With hybrid DFT (HSE06), we obtain for a regular O atom (as a self-trapping site) near the interface of SiO2 on the polar faces of 4H-SiC (0.9 Å into the amorphous SiO2 from interface 1, the Si face, (0001), of 4H-SiC against SiO2, at a site bonded to 2 Si, Fermi level at the VBM of 4H-SiC) (remark: one site in one model; not checked against measurements) a formation energy from the neutral site as built (charge 0) of 0.00 eV.